DFT results

formula	space group	case	functional	remark	result
Si	-	Mg_Si, charge -1, C3v but nearly Td symmetry, atom: the defect's Mg, with 4 Si as neighbours	RPBE at r2SCAN's lattice	-	Einstein frequency along the stiffest axis (all other atoms fixed, 64-site supercell, single k-point) 301 cm-1
beta-Ga2O3	C2/m, monoclinic	(V_O + N_O) complex, charge -1, at a 4-fold site of O and a 3-fold site of O, C1 symmetry, atom: the defect's N, with 4 Ga as neighbours	r²SCAN	-	largest wavenumber from the one-atom partial Hessian (rest of the lattice frozen) 796 cm-1; Einstein wavenumber along the intermediate principal axis (all other atoms fixed) 587 cm-1; single-atom vibrational frequency in the softest direction with all other atoms frozen 568 cm-1
AlN	-	(H_i + V_N) complex, charge +2, C3v symmetry, atom: the defect's H, with 3 Al as neighbours	r²SCAN	the H fills the vacancy	largest wavenumber from the one-atom partial Hessian (rest of the lattice frozen) 918 cm-1; Einstein wavenumber along the intermediate principal axis (all other atoms fixed) 915 cm-1; single-atom vibrational frequency in the softest direction with all other atoms frozen 852 cm-1
h-BN	P63/mmc	N on B's site next to interstitial H, at the measured lattice, charge +1, C3v symmetry, atom: the defect's H, with 1 N as neighbours	r²SCAN	-	largest wavenumber from the one-atom partial Hessian (rest of the lattice frozen) 2788 cm-1; Einstein wavenumber along the intermediate principal axis (all other atoms fixed) 1467 cm-1; single-atom vibrational frequency in the softest direction with all other atoms frozen 1465 cm-1
alpha-quartz SiO2	-	(P_Si + Ge_Si) complex, charge +1, C1 symmetry, atom: the defect's P, with 4 O as neighbours	RPBE at r2SCAN's lattice	-	largest wavenumber from the one-atom partial Hessian (rest of the lattice frozen) 747 cm-1
β-Si3N4	-	(O_i + C_N) complex, charge 0, Cs symmetry, atom: the defect's O, with 1 C, 4 Si and 6 N as neighbours	r²SCAN	-	largest wavenumber from the one-atom partial Hessian (rest of the lattice frozen) 758 cm-1; Einstein wavenumber along the intermediate principal axis (all other atoms fixed) 311 cm-1; single-atom vibrational frequency in the softest direction with all other atoms frozen 228 cm-1
MgO	-	(Na_Mg + B_Mg) complex, charge 0, Cs symmetry, atom: the defect's B, with 3 O, 1 Na and 2 Mg as neighbours	r²SCAN	-	largest wavenumber from the one-atom partial Hessian (rest of the lattice frozen) 1047 cm-1; Einstein wavenumber along the intermediate principal axis (all other atoms fixed) 957 cm-1; single-atom vibrational frequency in the softest direction with all other atoms frozen 652 cm-1
InGaZnO4	P2/m, monoclinic	(O_i + Al_Ga) complex, Ga and Zn ordered in rows, charge +1, C1 but nearly Cs symmetry, atom: the defect's O, with 1 O and 2 In as neighbours	r²SCAN	a nearby empty level may soften the modes too much	largest wavenumber from the one-atom partial Hessian (rest of the lattice frozen) 790 cm-1; Einstein wavenumber along the intermediate principal axis (all other atoms fixed) 342 cm-1; single-atom vibrational frequency in the softest direction with all other atoms frozen 280 cm-1
4H-SiC	P63mc, hexagonal	(Sc_Si + P_C) complex, 4H polytype, charge +1, Cs but nearly C3v symmetry, atom: the defect's P, with 3 Si and 1 Sc as neighbours	PBEsol at r2SCAN's lattice	-	largest wavenumber from the one-atom partial Hessian (rest of the lattice frozen) 436 cm-1
baddeleyite-type HfO2	-	(O_i + Si_Hf) complex, charge -2, at a 3-fold site of O, C1 symmetry, atom: the defect's Si, with 4 O as neighbours	r²SCAN	-	largest wavenumber from the one-atom partial Hessian (rest of the lattice frozen) 639 cm-1; Einstein wavenumber along the intermediate principal axis (all other atoms fixed) 625 cm-1; single-atom vibrational frequency in the softest direction with all other atoms frozen 532 cm-1
c-In2O3	-	(H_i + N_O) complex, charge 0, C1 symmetry, atom: the defect's H, with 1 N as neighbours	r²SCAN	-	largest wavenumber from the one-atom partial Hessian (rest of the lattice frozen) 3223 cm-1; Einstein wavenumber along the intermediate principal axis (all other atoms fixed) 1005 cm-1; single-atom vibrational frequency in the softest direction with all other atoms frozen 780 cm-1
GaN	-	(H_i + S_N) complex, charge 0, Cs symmetry, atom: the defect's H, with 3 Ga as neighbours	r²SCAN	-	largest wavenumber from the one-atom partial Hessian (rest of the lattice frozen) 1870 cm-1; Einstein wavenumber along the intermediate principal axis (all other atoms fixed) 1338 cm-1; single-atom vibrational frequency in the softest direction with all other atoms frozen 1189 cm-1